{"formula": "C-type yttria", "case": "(Zr(Y) + Oᵢ) complex, Y site (6 × O, 2.25–2.33 Å), q = +1", "xc": "r²SCAN", "atoms-in-molecules (AIM) charge of one oxygen atom 3.1 Å from the defect's center [e]": -1.43, "atoms-in-molecules (AIM) charge of one yttrium atom 3.3 Å from the defect's center [e]": 2.21, "atoms-in-molecules (AIM) charge of one oxygen atom 3.5 Å from the defect's center [e]": -1.45, "atoms-in-molecules (AIM) charge of one yttrium atom 3.7 Å from the defect's center [e]": 2.20, "atoms-in-molecules (AIM) charge of one oxygen atom 3.8 Å from the defect's center [e]": -1.46, "atoms-in-molecules (AIM) charge of one oxygen atom 3.9 Å from the defect's center [e]": -1.46}
{"formula": "a-InGaZnO (In:Ga:Zn = 2:3:1)", "case": "O atom (bonded to 2 Ga and 1 Zn; 2.69 Å from the defect) at an O vacancy holding one H (charge -1; as H on metal; the missing O was bonded to 1 In and 2 Ga; nearest metals Ga at 1.7 Å, In at 1.8 Å, Ga at 2.1 Å, Ga at 3.0 Å and Ga at 3.5 Å)", "xc": "LAK on r²SCAN geometries", "remark": "such values missed their lab check; a learned potential made the glass; the structure isn't a minimum in HSE06; metals trap two of the electrons, and in HSE06 such forms are almost never as stable as charge +1; includes a lasting rearrangement of the glass", "¹⁷O quadrupole coupling constant (C_Q) [MHz]": 4.62}
{"formula": "CuAl₂ (copper dialuminide)", "sg": "#140", "case": "Mn_Cu-F_i pair, θ-type cell of 96 sites, r = 4.24 Å, zero common host neighbours, 2 Al around F", "xc": "RPBE on rescaled r²SCAN geometries", "remark": "not checked against measurements; the functionals find different magnetic states", "pair binding energy (positive when binding is favorable) [eV]": -0.053}
{"formula": "single tin atom in place of Si in the top plane of the Si/Ti-terminated C54 TiSi₂ (131) surface", "case": "lattice parameters a < b < c", "xc": "r²SCAN+rVV10 on rescaled rev-vdW-DF2 geometries", "remark": "the same calculation in rev-vdW-DF2 missed its lab check on pure metals", "E_sub (Sn replacing Si, solid α-Sn and solid Si references) [eV]": -0.09, "solute segregation energy (zero at the corresponding site 4.6 Å deep, negative where this site is more stable) [eV]": -1.44}